Computed values

| Compound | System | Theory | Vertical ionization energy [eV] | Adiabatic ionization energy [eV] |
|---|---|---|---|---|
| gaseous LaF2 | name: lanthanum difluoride | ωB97M-V//ωB97X-D3(BJ) | 5.71 | 5.55 |